First-principles data

rhombohedral AlGaIn2Se6 [R3, No. 146] was studied in MACE-MPA-0 (machine-learned potential), where its C44 equals 9.09 GPa.